First-principles data

Formula; Space group; Case; Functional; Remark; Result
the Al vacancy on Al-terminated CsCl-type RuAl(100); -; ideal cut, lowest-energy termination; DFT (PBEsol); "the same calculation in r2SCAN missed its lab check on pure metals' adatoms; uses lower magnetic states in which it wasn't relaxed"; "saddle-point energy for migration relative to the initial site 1.42 eV; ΔEf + ΔEm for diffusive transport, stoichiometric crystal at 300 °C 2.75 eV"
polar orthorhombic HfO₂; #29; He hopping between interstitial positions, path: the lowest for long-range travel along one line, charge 0; DFT (PBEsol); not checked against measurements; activation barrier for hopping 1.39 eV
wurtzite GaN; P63mc; Ta migration by the interstitial mechanism, path: the lowest for long-range travel within one plane, charge +2; DFT (PBEsol); not checked against measurements; activation barrier for hopping 1.04 eV
Cu; #225; vacancy-mediated migration of Si, replacing copper, with a copper-site vacancy as its partner; RPBE on r²SCAN geometries; not checked against measurements; "activation energy for migration in three dimensions 0.64 eV; highest transition-state energy among the impurity hops, referenced to the ground-state impurity–vacancy complex 0.64 eV; solute–vacancy binding energy (positive = attractive) 0.11 eV"